First-principles data

2H-WS2 in P63/mmc, Al on W's site by HSE06 (remark: a lower state may be missing; not checked against measurements) → charge-state transition level (0/−1) referenced to the VBM 0.33 eV, charge-state transition level (0/−1) under the CBM 1.26 eV, charge-state transition level (−1/−2) referenced to the VBM 0.94 eV, charge-state transition level (−1/−2) under the CBM 0.65 eV
unsupported (110) nanosheet comprising 5 cationic layers of t-Hf$_{0.5}$Zr$_{0.5}$O$_{2}$ (P42/nmc), hkl relative to a 3.6 Å × 3.6 Å × 5.2 Å cell, alternating Hf and Zr cation planes, unpassivated by r²SCAN+rVV10 (remark: not checked against measurements; the film left that phase as it relaxed, and what it became depends on the search) → average bond length in cation layer 1 from the surface with the higher vacuum level 2.053 angstrom, average bond length in cation layer 2 from the surface with the higher vacuum level 2.114 angstrom, average bond length in cation layer 3 from the surface with the higher vacuum level 2.120 angstrom, average bond length in cation layer 4 from the surface with the higher vacuum level 2.114 angstrom, average bond length in cation layer 5 from the surface with the higher vacuum level 2.057 angstrom
Si2N2O in Cmc21, interstitial H next to interstitial H, in its lowest form at each charge by HSE06 (remark: not checked against measurements) → hydrostatic strain-induced shift in formation energy for charge state q = 0 at ΔV/V = -1.5% 76 meV, hydrostatic strain-induced shift in formation energy for charge state q = 0 at ΔV/V = +1.5% -64 meV, strain-induced shift in formation energy under -2% in-plane biaxial strain on (001), charge state q = 0 207 meV, strain-induced shift in formation energy under +2% in-plane biaxial strain on (001), charge state q = 0 -128 meV, change in defect formation energy at -1% strain under uniaxial stress along [100], charge state 0 10 meV, change in defect formation energy at +1% strain under uniaxial stress along [100], charge state 0 -9 meV
a-Si$_{3}$N$_{4}$ with 4.3 NH$_{2}$/nm² and 4.3 NH/nm², reaction W(CO)6 → W(CO)5* + CO, 1.16 nm² surface unit cell, gas-phase pressure of 10 Pa by transition-state theory on r²SCAN+rVV10 (remark: this method missed its lab check on sticking probabilities; its edge-sharing tetrahedra may be unusually reactive; one patch of a glass that a learned potential made; the slab has a lower form; with estimated vibrations) → Arrhenius activation energy at 250 °C, relative to the adsorbed state 1.27 eV, log10 of the prefactor of the reaction from the adsorbed state in s⁻¹ at 250 °C 12.3, log10[k(250 °C)/s⁻¹] for the adsorbed precursor state reacting 0.1, log10 k$_{r}$ (reverse reaction, k$_{r}$ in s⁻¹) at 250 °C 3.3, log10 of the reaction probability per impingement at T = 250 °C -12.2